Simulation summary

* VPt$_2$Al$_3$ intermetallic (No. 166): r²SCAN net magnetic moment μ 0.23 μB/atom
* CuGaMoO5 (Pc): r²SCAN net magnetic moment μ 0.00 μB/atom
* SrMo$_2$O$_7$ (strontium molybdenum oxide) (No. 36): r²SCAN net magnetic moment μ 0.00 μB/atom
* Ag4(SeO3)Se (P213): HSE06 net magnetic moment μ 0.00 μB/atom